At the r²SCAN with a full core hole level, an O atom (neighbours Ga at 1.88 Å (which has 4 O), Zn at 2.06 Å (6 O), Ga at 2.15 Å (5 O), In at 2.18 Å (5 O)) in InGaZnO4 (amorphous) (defect-free, quenched sample 7, 1 eV broadening, energy scale calibrated to ZnO's measured peak) (remark: such values missed their lab check; a learned potential made the glass) shows an O K-edge absorption threshold (taken at a cross-section of 0.25 Mb) of 531.99 eV, an O K-edge XAS centroid (528–548 eV) of 538.72 eV, an O K-edge XAS peak position (1st of 3 peaks) of 533.7 eV, an O K-edge XAS peak position (peak 2 of 3) of 537.1 eV and an energy of the 3rd of 3 peaks in the O K-edge XAS spectrum of 539.4 eV.